Calculated properties

r2SCAN gives the C54 TiSi$_2$ (113) twin boundary with Si substituting for Ti (areal solute density 1.4 atoms/nm², lattice parameters ordered a < b < c) a shortest Si–Si interatomic distance of 2.52 Å, a shortest Si-Ti contact of 2.68 Å, a Si solute Bader net charge of -0.27 e and a normal expansion relative to the clean grain boundary of 0.00 Å.
r2SCAN gives ordered Bi-for-Si substitution (1 per 16 Si sites) in Si (Fd$\bar{3}$m) (Si$_{15}$Bi (F$\bar{4}$3m), uncharged cell, stretched in the [111] direction with all other strains free to relax) a min. Si-Si distance at max. stress (neighbors defined at zero strain) of 2.35 Å, a d$_{max}$(Si–Si) at peak stress over the neighbour pairs of the undeformed lattice of 2.86 Å, a smallest silicon–bismuth separation at maximum stress between atoms that were neighbours at zero strain of 2.67 Å and a longest Si-Bi distance at maximum stress among pairs that are neighbours in the undeformed lattice of 2.94 Å.
r2SCAN gives the (112)[1$\bar{1}$0] symmetric tilt grain boundary in C11b WSi$_2$ a shortest Si–Si interatomic distance of 2.24 Å, a shortest Si-W contact of 2.46 Å and a shortest W–W interatomic distance of 3.16 Å.